Calculated properties

We ran transition-state theory on r2SCAN+rVV10 on the reaction SiH3(NiPr2) → SiH2(NiPr2)* + H* (SiH3(NiPr2) = (diisopropylamino)silane) at a full inhibitor layer of aniline (bound by aniline → C6H6N* + ½ H2; 2.6 per nm²), less one molecule per cell, on bare Mo(110) surface (10 Pa gas pressure, 1.54 nm² cell) (remark: not checked against measurements; from a constrained structure, not a true saddle; the true top may be higher; with estimated vibrations) and found that its Arrhenius activation energy of the reaction from the adsorbed state (250 °C) is 0.26 eV, its log10 of the prefactor of the reaction from the adsorbed state in s⁻¹ (250 °C) is 13.1, its log10 of the rate constant of the reaction from the adsorbed state in s⁻¹ (250 °C) is 10.5 and its log10 of the reaction probability per collision (250 °C) is 0.0.
When the reaction O-H* + Ti(NMe2)4 → O-Ti(NMe2)3* + HNMe2 (Ti(NMe2)4 = tetrakis(dimethylamido)titanium) on amorphous Al2O3 surface bearing 7.2 OH groups per nm² (10 Pa gas pressure, 1.11 nm² cell) is calculated with transition-state theory on r2SCAN+rVV10 (remark: this method missed its lab check on sticking probabilities; one patch of a glass that a learned potential made; other bonds change too; the slab has a lower form), the Arrhenius activation energy of the reaction from the adsorbed state (250 °C) is 0.22 eV, the log10 of the prefactor of the reaction from the adsorbed state in s⁻¹ (250 °C) is 11.4, the log10 of the rate constant of the reaction from the adsorbed state in s⁻¹ (250 °C) is 9.3, the log10 of the reverse rate constant in s⁻¹ (250 °C) is 11.4 and the log10 of the reaction probability per collision (250 °C) is -0.1.
We ran transition-state theory on rev-vdW-DF2//r2SCAN+rVV10 on the reaction O-H* + ZrCl4 → O-ZrCl3* + HCl on amorphous SiO2 surface bearing 4.1 OH groups per nm² (10 Pa gas pressure, 1.45 nm² cell) (remark: this method missed its lab check on sticking probabilities; one patch of a glass that a learned potential made; the slab has a lower form) and found that its Arrhenius activation energy of the reaction from the adsorbed state (250 °C) is 0.46 eV, its log10 of the rate constant of the reaction from the adsorbed state in s⁻¹ (250 °C) is 8.1, its log10 of the reverse rate constant in s⁻¹ (250 °C) is 9.7 and its log10 of the reaction probability per collision (250 °C) is -0.5.
We ran transition-state theory on ωB97M-V//r2SCAN+rVV10 on the reaction N-H* + HfCl4 → N-HfCl3* + HCl at a full inhibitor layer of CF3COOH (bound by CF3COOH + NH2* → C2O2F3* + NH3; 3.4 per nm²) on amorphous Si3N4 surface with 4.3 NH2 nm⁻² and 4.3 NH nm⁻² (10 Pa gas pressure, 1.16 nm² cell) (remark: not checked against measurements; from a constrained structure, not a true saddle; its edge-sharing tetrahedra may be unusually reactive; one patch of a glass that a learned potential made; the slab has a lower form; with estimated vibrations) and found that its Arrhenius activation energy of the reaction from the adsorbed state (250 °C) is 1.50 eV, its log10 of the rate constant of the reaction from the adsorbed state in s⁻¹ (250 °C) is -1.4, its log10 of the reverse rate constant in s⁻¹ (250 °C) is 10.2 and its log10 of the reaction probability per collision (250 °C) is -8.3.
When the reaction HfCp(NMe2)3 → C11H22HfN3* + H* (by C-H scission; HfCp(NMe2)3 = (cyclopentadienyl)tris(dimethylamido)hafnium) at a full inhibitor layer of pyridine (bound by pyridine → C5H4N* + ½ H2; 4.7 per nm²) on bare W(110) surface (10 Pa gas pressure, 1.48 nm² cell) is calculated with transition-state theory on r2SCAN+rVV10 (remark: not checked against measurements; with estimated vibrations), the Arrhenius activation energy of the reaction from the adsorbed state (250 °C) is 2.72 eV, the log10 of the prefactor of the reaction from the adsorbed state in s⁻¹ (250 °C) is 8.2, the log10 of the rate constant of the reaction from the adsorbed state in s⁻¹ (250 °C) is -18.0 and the log10 of the reaction probability per collision (250 °C) is -31.4.
We ran transition-state theory on optB88-vdW//r2SCAN+rVV10 on the reaction CoCp(CO)2 → Co(C5H5)(CO)* + CO* (CoCp(CO)2 = dicarbonyl(cyclopentadienyl)cobalt) at a full inhibitor layer of aniline (bound by aniline → C6H6N* + ½ H2; 1.9 per nm²) on bare Ru(0001) surface (10 Pa gas pressure, 1.57 nm² cell) (remark: not checked against measurements; its electronic state is in doubt; with estimated vibrations) and found that its Arrhenius activation energy of the reaction from the adsorbed state (250 °C) is 0.32 eV, its log10 of the rate constant of the reaction from the adsorbed state in s⁻¹ (250 °C) is 10.0, its log10 of the reverse rate constant in s⁻¹ (250 °C) is 4.1 and its log10 of the forward rate per site in s⁻¹, ignoring the reverse reaction (250 °C) is 4.2.
We ran transition-state theory on optB88-vdW//r2SCAN+rVV10 on the reaction BuSH → SBu* + H* (by S-H scission; BuSH = butanethiol) on bare Rh(111) surface (10 Pa gas pressure, 0.99 nm² cell) (remark: r2SCAN+rVV10 missed its lab check on sticking probabilities; its electronic state is in doubt; r2SCAN+rVV10's magnetism here may be an artefact) and found that its Arrhenius activation energy of the reaction from the adsorbed state (250 °C) is 0.07 eV, its log10 of the rate constant of the reaction from the adsorbed state in s⁻¹ (250 °C) is 11.9, its log10 of the reverse rate constant in s⁻¹ (250 °C) is 1.9 and its log10 of the reaction probability per collision (250 °C) is 0.0.
We ran transition-state theory on rev-vdW-DF2//r2SCAN+rVV10 on the reaction Si-H* + Ru(tmm)(CO)3 → Si-Ru(CO)3(tmm·H)* (Ru(tmm)(CO)3 = tricarbonyl(trimethylenemethane)ruthenium) on Si(100)-(2×1):H with one H per dimer atom (10 Pa gas pressure, 1.18 nm² cell) (remark: this method missed its lab check on sticking probabilities; from a constrained structure, not a true saddle; with estimated vibrations) and found that its Arrhenius activation energy of the reaction from the adsorbed state (250 °C) is 1.45 eV, its log10 of the rate constant of the reaction from the adsorbed state in s⁻¹ (250 °C) is -0.2, its log10 of the reverse rate constant in s⁻¹ (250 °C) is -1.5 and its log10 of the forward rate per site in s⁻¹, ignoring the reverse reaction (250 °C) is -10.7.
We ran transition-state theory on optB88-vdW//r2SCAN+rVV10 on the reaction [C6H6N]H* + Hf(NMe2)4 → [C6H6N]Hf(NMe2)3* + HNMe2 (Hf(NMe2)4 = tetrakis(dimethylamido)hafnium) at a full inhibitor layer of aniline (bound by aniline → aniline*; 1.8 per nm²) on bare Pt(111) surface (10 Pa gas pressure, 1.67 nm² cell) (remark: not checked against measurements; with estimated vibrations) and found that its Arrhenius activation energy of the reaction from the adsorbed state (250 °C) is 0.67 eV, its log10 of the rate constant of the reaction from the adsorbed state in s⁻¹ (250 °C) is 6.6, its log10 of the reverse rate constant in s⁻¹ (250 °C) is 4.2, its Arrhenius activation energy of desorption of the gaseous product (250 °C) is 1.05 eV, its log10 of the rate constant of desorption of the gaseous product in s⁻¹ (250 °C) is 7.4 and its log10 of the reaction probability per collision (250 °C) is -3.7.
When the reaction O-H* + SiMe2(tBu)(NMe2) → O-SiMe2(tBu)* + HNMe2 (SiMe2(tBu)(NMe2) = (tert-butyl)(dimethylamino)dimethylsilane) on amorphous HfO2 surface bearing 6.7 OH groups per nm² (10 Pa gas pressure, 1.19 nm² cell) is calculated with transition-state theory on optB88-vdW//r2SCAN+rVV10 (remark: r2SCAN+rVV10 missed its lab check on sticking probabilities; one patch of a glass that a learned potential made), the Arrhenius activation energy of the reaction from the adsorbed state (250 °C) is 1.36 eV, the log10 of the rate constant of the reaction from the adsorbed state in s⁻¹ (250 °C) is -2.0, the log10 of the reverse rate constant in s⁻¹ (250 °C) is -4.7 and the log10 of the reaction probability per collision (250 °C) is -10.2.
We ran transition-state theory on r2SCAN+rVV10 on the reaction Ru(dmbd)(CO)3 → Ru(dmbd)(CO)2* + CO* (Ru(dmbd)(CO)3 = tricarbonyl(2,3-dimethylbutadiene)ruthenium) at a full inhibitor layer of pyridine (bound by pyridine → C5H4N* + ½ H2; 4.7 per nm²), less one molecule per cell, on bare Cu(111) surface (10 Pa gas pressure, 1.48 nm² cell) (remark: not checked against measurements; an unconfirmed saddle; with estimated vibrations) and found that its Arrhenius activation energy of the reaction from the adsorbed state (250 °C) is 2.05 eV, its log10 of the prefactor of the reaction from the adsorbed state in s⁻¹ (250 °C) is 11.1, its log10 of the rate constant of the reaction from the adsorbed state in s⁻¹ (250 °C) is -8.7, its log10 of the reverse rate constant in s⁻¹ (250 °C) is -1.4 and its log10 of the forward rate per site in s⁻¹, ignoring the reverse reaction (250 °C) is -15.2.
When the reaction MoCl5 → MoCl4* + Cl* at a full inhibitor layer of bis(dimethylamino)dimethylsilane (bound by SiMe2(NMe2)2 + H* → SiC4H12N* + C2H7N; 2.3 per nm²), less one molecule per cell, on hydroxylated monoclinic ZrO2(-111), with 4.5 bridging OH per nm² (1.33 nm² cell, gas at 10 Pa) is calculated with transition-state theory on optB88-vdW//r2SCAN+rVV10 (remark: not checked against measurements; from a constrained structure, not a true saddle; with estimated vibrations), the Arrhenius activation energy of the reaction from the adsorbed state (400 °C) is 0.82 eV, the log10 of the rate constant of the reaction from the adsorbed state in s⁻¹ (400 °C) is 7.5 and the log10 of the forward rate per site in s⁻¹, ignoring the reverse reaction (400 °C) is 4.1.
We ran transition-state theory on r2SCAN+rVV10 on the reaction [C4H7O]* + MoCl5 → Cl* + [C4H7O]MoCl4* at a full inhibitor layer of butanal (bound by butanal → C4H7O* + ½ H2; 5.6 per nm²) on clean (100) surface of TiN (10 Pa gas pressure, 1.78 nm² cell) (remark: not checked against measurements; each molecule is taken to wait as the bound ion; from a constrained structure, not a true saddle; the adsorbed precursor is ionized, so this holds only at about one per cell; the top may be a constrained point on the way into the layer; with estimated vibrations) and found that its Arrhenius activation energy of the reaction from the adsorbed state (400 °C) is 1.61 eV, its log10 of the prefactor of the reaction from the adsorbed state in s⁻¹ (400 °C) is 12.2 and its log10 of the rate constant of the reaction from the adsorbed state in s⁻¹ (400 °C) is 0.1.
When the reaction GeH4 → GeH3* + H* on clean Si0.5Ge0.5(100)-p(2×2) with buckled dimers (10 Pa gas pressure, 1.22 nm² cell) is calculated with transition-state theory on optB88-vdW//r2SCAN+rVV10 (remark: r2SCAN+rVV10 missed its lab check on sticking probabilities; a lower path may exist; one random arrangement of the alloy), the Arrhenius activation energy of the reaction from the adsorbed state (250 °C) is 0.35 eV, the log10 of the rate constant of the reaction from the adsorbed state in s⁻¹ (250 °C) is 9.0, the log10 of the reverse rate constant in s⁻¹ (250 °C) is -1.9 and the log10 of the forward rate per site in s⁻¹, ignoring the reverse reaction (250 °C) is 1.9.
When the reaction Hf(NMe2)4 → HfC8H24N4(H2)* (in which the surface's O-H bond parts, with what it took from the surface in brackets; Hf(NMe2)4 = tetrakis(dimethylamido)hafnium) at a full inhibitor layer of (dimethylamino)trimethylsilane (bound by SiMe3(NMe2) + H* → SiC3H9* + C2H7N; 2.7 per nm²), less one molecule per cell, on amorphous WO3 with 4.1 OH per nm² (a model of tungsten's native oxide) (1.46 nm² cell, gas at 10 Pa) is calculated with transition-state theory on HSE06-D3(BJ)//r2SCAN+rVV10 (remark: not checked against measurements; an unconfirmed saddle; one patch of a glass that a learned potential made; with estimated vibrations), the Arrhenius activation energy of the reaction from the adsorbed state (250 °C) is 1.30 eV, the log10 of the rate constant of the reaction from the adsorbed state in s⁻¹ (250 °C) is -3.0, the log10 of the reverse rate constant in s⁻¹ (250 °C) is 4.6 and the log10 of the forward rate per site in s⁻¹, ignoring the reverse reaction (250 °C) is -10.6.